an adlayer of OH on Al/Ru-terminated RuAl(110), 1.01 nm² cell by rev-vdW-DF2 (remark: not checked against measurements) -> mean formation energy per adsorbate (1.0 per nm², against H2O(g) and H2(g)) -0.80 eV, mean formation energy per adsorbate (3.9 per nm², against H2O(g) and H2(g)) -0.81 eV, mean formation energy per adsorbate (5.9 per nm², against H2O(g) and H2(g)) -0.80 eV, mean formation energy per adsorbate (7.9 per nm², against H2O(g) and H2(g)) -0.73 eV, mean formation energy per adsorbate (9.9 per nm², against H2O(g) and H2(g)) -0.70 eV